Q: What does ωB97X-D3(BJ) give for the gas-phase insertion Mo((CH3)3CN)2Cl2 + SiCl2 → Mo((CH3)3CN)2(SiCl3)Cl?
A: The reaction entropy change ΔS at 298 K and a pressure of 1 bar is -183.2 J/(mol K) and the ΔZPE of reaction is 6.5 kJ mol⁻¹.

Q: What does r2SCAN+rVV10 give for Pd on the As site in As$_2$Se$_3$ (space group No. 12) (4i lattice site, nearest-neighbour shell of 3 Se atoms, mean separation 2.47 Å)?
A: The QTAIM charge of the Pd atom with the defect in the +1 charge state is 0.21 e, the QTAIM charge of the Pd atom with the defect in the -1 charge state is 0.20 e and the QTAIM charge of the Pd atom with the defect in the -3 charge state is 0.02 e.

Task: estimate the DFT-HSE06 result for a defect pair of interstitial Li and Be on the Ga site in GaN (most stable geometry for each charge state) (remark: not checked against measurements).
Answer: defect relaxation volume for q = 0 -3.2 Å³, formation energy sensitivity to equibiaxial tensile strain in the (001) plane for the defect with charge 0, ∂E$_{form}$/∂ε 63 meV/%, rate of change of the formation energy with uniaxial-stress tensile strain along [100], q = 0, lowest value over orientations 20 meV/% and dE_f/dε for uniaxial stress ∥ [100] (ε > 0 in tension, q = 0, max. over orientations) 22 meV/%

Task: estimate the HSE06 on r2SCAN geometries result for a Ga atom (bonded to 5 O at 1.90 to 1.96 Å) in amorphous In-Ga oxide (In:Ga = 1:5) (defect-free, quenched sample 8) (remark: such values missed their lab check; a learned potential made the glass).
Answer: ⁷¹Ga quadrupole coupling C_Q (eQV_zz/h) 15.1 MHz

Q: What does ωB97M-V//ωB97X-D3(BJ) give for the gas-phase dissociative electron attachment e⁻ + AsMe2(SiMe3) → AsMe(SiMe3) + CH3⁻ (remark: not checked against measurements)?
A: The thermodynamic threshold (T = 0 K) is 2.62 eV.

Task: estimate the r2SCAN+rVV10 on rescaled PBEsol geometries result for a W(501) slab (space group No. 229) (off-cut from (100), not reconstructed) (remark: not checked against measurements).
Answer: E$_{surf}$ 4.58 J m-2
When W (Im-3m) is measured, the mean surface energy is 2.9 J/m² (crystal-vapour).

Q: What does DFT-r2SCAN give for Te on the S site in cubic ZnS?
A: The unpaired electron count at charge +1 is 1 and the unpaired electron count at charge 0 is 0.0.

Q: What does DFT-PBEsol give for antipolar orthorhombic (Pbca) Hf0.75Zr0.25O2 with Ga on 12.5% of the cation sites and compensating vacancies on 3.12% of the O sites (stress-free, one quasi-random Hf21Zr7Ga4O62 cell) (remark: not checked against measurements)?
A: The smallest of the three pseudocubic lattice parameters is 4.987 angstrom, the b$_{pc}$ (a$_{pc}$ ≤ b$_{pc}$ ≤ c$_{pc}$) is 5.038 angstrom and the longest pseudocubic lattice parameter is 5.184 angstrom.